{"compound": "amorphous SiO2 with 4.1 OH per nm²", "system": "gain peak (mostly the Si-O stretch of O bonded to Hf and Si) in the infrared difference spectrum (after less before, reacting groups only, field normal to the surface, 20 cm-1 line width) of the step O-H* + (O)2HfCl2* → (O)3HfCl* + HCl (earlier: HfCl4 binds at O-H and loses Cl as HCl, then the grafted group loses Cl as HCl to another O-H), 1.5 nm² cell", "method": "r2SCAN+rVV10", "remark": "such values missed their lab check in r2SCAN+rVV10; one small patch, and a learned potential made the glass; the product may have lower forms", "harmonic wavenumber [cm-1]": 1095}
{"compound": "4H-carborundum", "system": "C antisite on the Si site next to Si-site Sc, 4H polytype, charge 0, Cs symmetry, local vibrational mode: the 3rd highest of 4, mostly of atoms other than the defect's C, in a phonon gap", "method": "RPBE at r2SCAN's lattice", "remark": "its lab check passed, but had no case like this", "harmonic wavenumber [cm-1]": 671}
{"compound": "AlN(10-10) with NH2 and H coadsorbed one per site on all first-layer Al and N atoms respectively", "system": "band of the wag of NH2 bonded to Al (mixed with the torsion of NH2 bonded to Al; 5 modes per cell) at the reacting site before the step N-H* + HfCl4 → N-HfCl3* + HCl, 0.9 nm² cell", "method": "r2SCAN+rVV10", "remark": "less sure, as it couples to atoms that were held", "harmonic vibrational frequency (intensity-weighted average) [cm-1]": 621, "harmonic wavenumber ν̃ of the deuterated analogue (D instead of H) [cm-1]": 458}
{"compound": "monoclinic hafnium(IV) oxide", "space_group": "P2_1/c", "system": "Hf-site Si next to the F interstitial, charge -1, C1 symmetry, local vibrational mode: the 3rd highest of 4", "method": "r²SCAN", "remark": "its lab check passed, but had no case like this", "harmonic wavenumber [cm-1]": 969, "ω_harm (defect ²⁸Si → ³⁰Si) [cm-1]": 962, "harmonic LVM frequency with one ¹⁶O located 1.60 Å from the defect Si replaced by ¹⁸O [cm-1]": 944}